β-Si3N4(0001) slab carrying 6.0 OH and 6.0 NH surface groups per nm², H2 adsorbed on a full inhibitor layer of (dimethylamino)trimethylsilane (bound by SiMe3(NMe2) + H* → SiC3H9* + C2H7N; 2.0 per nm²), simulation cell cross-section 1.50 nm²; transition-state theory on optB88-vdW//r2SCAN+rVV10 (remark: r2SCAN+rVV10 missed its lab check on layers' densities and losses; the slab has a lower form); log10 of the molecular desorption rate constant in s⁻¹ at 150 °C: 12.1; log10 of the molecular desorption rate constant in s⁻¹ at 250 °C: 12.0; log10 of the molecular desorption rate constant in s⁻¹ at 350 °C: 12.0; log10 of the molecular desorption rate constant in s⁻¹ at 450 °C: 11.9
low-density amorphous structure of InGaZnO4 at 4.75 grams per cubic centimetre, Zn atom (bonded to 3 O at 1.87 to 1.91 Å), pristine, quenched model 2; HSE06 on r2SCAN geometries (remark: such values missed their lab check; a learned potential made the glass); electric quadrupole interaction constant C_Q(⁶⁷Zn): 56.0 MHz
Ti-doped polar orthorhombic HfO2 (Pca2₁) with Ti on 6.25% of cation sites, (111) film, +1% epitaxial strain, one Hf30Ti2O64 SQS supercell; r2SCAN+rVV10; average AIM (Bader) charge of Ti: 2.36 e; average AIM (Bader) charge of Hf: 2.73 e; average AIM (Bader) charge of O: -1.35 e
gaseous MoF2Cl3, name: trichlorodifluoromolybdenum; ωB97M-V//ωB97X-D3(BJ) (remark: not checked against measurements; unsure, as CCSD(T) disagrees); vertical IP: 10.07 eV
bare ruthenium(0001), reaction Ru(chd)(CO)3 → Ru(chd)(CO)2* + CO* (Ru(chd)(CO)3 = tricarbonyl(1,3-cyclohexadiene)ruthenium) at a full inhibitor layer of aniline (bound by aniline → C6H6N* + ½ H2; 1.9 per nm²), in-plane cell area 1.57 nm², pressure of the gas 10 Pa; transition-state theory on optB88-vdW//r2SCAN+rVV10 (remark: not checked against measurements; from a constrained structure, not a true saddle; with estimated vibrations); lg(k_rev/s⁻¹), T = 250 °C: 7.8; log10 of the reaction probability per impingement at T = 250 °C: 0.0
Y3Zn11 [#71], relaxed using the r2SCAN functional, a the shortest axis and c the longest; LAK + Boltzmann transport with a constant mean free path (remark: the same calculation in r2SCAN missed its lab check; a component's sign depends on the scattering that is assumed); ordinary low-field Hall coefficient RH for B ∥ a at 295 K (negative for electrons): 5.04 ×10⁻¹⁰ m³/C; ordinary RH (B ∥ b, B → 0, 295 K): -0.219 ×10⁻¹⁰ m³/C; weak-field ordinary Hall constant at 295 K for a c-axis field (positive if hole-like): 0.915 ×10⁻¹⁰ m³/C; ordinary Hall coefficient R0 in the weak-field limit at 295 K, averaged over directions (negative for electron-like carriers): 1.91 ×10⁻¹⁰ m³/C
unsupported 12-cation-layer slab model of the (0001) surface of α-Al2O3 (corundum, R-3c), Miller indices referred to a 4.8 × 4.8 × 13.0 Å cell, clean surface; r2SCAN+rVV10 (remark: not checked against measurements; the k-mesh can miss a band edge); electron affinity from the bulk CBM, averaged over both surfaces: -0.46 eV
SiO2(101) surface in the α-cristobalite phase with a silanol number of 4.9 OH/nm² (single silanols), etch step (*O)2SiCl2 + HF(g) → (*O)SiCl2F + *OH (HF breaking the Si-O back bond; once the site has reacted with 1 HCl), supercell cross-section 1.63 nm²; r2SCAN+rVV10; Si-F distance at the transition state (a bond that the reaction forms): 1.90 Å; O-H distance at the transition state (a bond that the reaction forms): 1.14 Å; scissile F–H bond length in the transition structure: 1.22 angstrom; scissile Si–O bond length in the transition structure: 1.77 angstrom; TS imag. freq. (lower limit): 557 1/cm
amorphous oxide with a metal composition of In:Ga:Zn = 1:1:2, O atom (bonded to 2 Ga and 2 Zn; 3.73 Å from the defect) at interstitial H (charge -1; as a hydroxyl; nearest metals Zn at 2.5 Å, Zn at 2.6 Å, Ga at 2.9 Å, In at 3.4 Å and Ga at 3.5 Å); DFT-r2SCAN (remark: not checked against measurements; a learned potential made the glass; metals trap two of the electrons, and in HSE06 such forms are almost never as stable as charge +1; without the cell's charged background, about 0.2 eV higher per unit of positive charge; with the core hole its sign may differ); initial-state ΔBE(O 1s) vs. the O mean in the defect-free film: 1.40 eV; initial-state O 1s core-level binding energy shift relative to the same atom in the defect-free structure: 0.04 eV
a-TiO2 with an OH site density of 4.1 sites/nm², reaction O-H* + Ti(NMe2)4 → O-Ti(NMe2)3* + HNMe2 (Ti(NMe2)4 = tetrakis(dimethylamido)titanium) at a full inhibitor layer of aniline (bound by aniline + OH* → C6H6N* + H2O; 2.7 per nm²), simulation cell cross-section 1.46 nm²; optB88-vdW//r2SCAN+rVV10 (remark: not checked against measurements; one patch of a glass that a learned potential made; the top may be a constrained point on the way into the layer); apparent activation energy relative to the separated reactants: -0.90 eV; activation energy from the adsorbed state: 0.63 eV
gas-phase reaction Cu(nacnac)(NCMe) → Cu(nacnac) + MeCN, NCMe: acetonitrile, nacnac: N,N'-dimethyl-2,4-pentanediiminato; a collision-limit estimate on ωB97M(2)//PBE0-D3(BJ) (remark: not checked against measurements); upper-bound log10 k(p→∞) at 200 °C, with k in s⁻¹: 6.7; upper-bound log10 k(p→∞) at 300 °C, with k in s⁻¹: 8.5; upper-bound log10 k(p→∞) at 400 °C, with k in s⁻¹: 9.7
diamond cubic Si [Fd-3m], Sb on Si's site next to interstitial C, charge +2, spin 1/2, about Cs symmetry, nucleus: Si with 4 Si at 2.29 to 2.36 Å, 3.39 Å from the atom with the most spin, mean of 2 alike; PBEsol on HSE06 geometries (remark: another electronic state than HSE06's); N↑ − N↓ in the atom's Voronoi cell: 0.011 electrons
TiN (100), bare, reaction [C5H7O2]* + Mo(PhEt)2 → [C5H7O2]Mo(PhEt)* + PhEt (Mo(PhEt)2 = bis(ethylbenzene)molybdenum) at a full inhibitor layer of acetylacetone (enol) (bound by Hacac → C5H7O2* + ½ H2; 3.4 per nm²), less one molecule per cell,, in-plane cell area 1.78 nm², pressure of the gas 10 Pa; transition-state theory on rev-vdW-DF2//r2SCAN+rVV10 (remark: not checked against measurements; from a constrained structure, not a true saddle; its electronic state is in doubt; with estimated vibrations); log10[k(250 °C)/s⁻¹] for the adsorbed precursor state reacting: -16.6
thermal atomic layer deposition of Rh on Rh(211) using CpRh(CO)2 and H2O, doses: 10 Pa for 2 s then 100 Pa for 10 s, with 5 s purges; a mean-field microkinetic model on RPBE//rev-vdW-DF2 (worse than guessing on published processes) (remark: this model missed its lab check; every site acts as a step edge in the model; the precursor already loosens a ligand as it lands; the model has no sink for the precursor's carbon, so any that stays limits growth; no growth of Rh, with solid C favoured; that may be false, as this functional puts deposition too far uphill); net Rh deposition per ALD cycle at 100 °C: 0.00 atoms/nm²; net Rh deposition per ALD cycle at 200 °C: 0.00 atoms/nm²
homogeneous gas-phase silylation step TiF4 + SiHCl3 → Ti(SiCl3)F3 + HF; transition-state theory with Eckart tunneling on ωB97M-V//ωB97X-D3(BJ) (remark: not checked against measurements); log10 of the per-collision reaction probability at 100 °C in the high-pressure limit: -35.7; log10 of the per-collision reaction probability at 200 °C in the high-pressure limit: -29.1; log10 of the per-collision reaction probability at 300 °C in the high-pressure limit: -24.9; log10 of the per-collision reaction probability at 400 °C in the high-pressure limit: -21.9
SiFI2 adsorbed on the TiSi2 (131) facet terminated by silicon and titanium (C54 structure, a axis shortest, c axis longest); rev-vdW-DF2; shortest Si–Ti bond length between adsorbate and surface: 2.53 angstrom; shortest Si-Si bond length at the adsorbate/surface interface: 2.84 angstrom; shortest I–Ti bond length between adsorbate and surface: 2.72 angstrom; intramolecular F–Si bond length of the adsorbed species: 1.62 angstrom; maximum Si–I bond distance in the adsorbate: 2.91 angstrom